Computed values

formula; space group; case; method; remark; result
Mo4AlGeC2; P-6m2; Ga substituting for Ge, 1 in 4; r2SCAN-L; doubtful: it includes the strain energy of another functional's geometry; ΔE_sub -0.37 eV
Cs4PtO4; C2/m; (010) surface, 13.2 Å film; DFT (r2SCAN); -; "⟨dNN⟩ 2.339 Å; film thickness measured between the outermost atomic centers 12.35 Å; smallest interatomic separation 1.877 Å"
SrClBr; P4/nmm; neutral Br interstitial, 24-atom cell; PBEsol+SOC; -; "net spin magnetic moment per cell 0.959 μ_B; maximum atom-resolved spin moment 0.281 μ_B; highest atom-resolved orbital moment mL in absolute value 0.222 μ_B"
Sc4AsS3 (100) surface; I4/mmm, #139; 13.1-Å-thick slab; DFT (r2SCAN); -; "⟨dNN⟩ 2.583 Å; film thickness measured between the outermost atomic centers 11.14 Å; smallest interatomic separation 2.502 Å"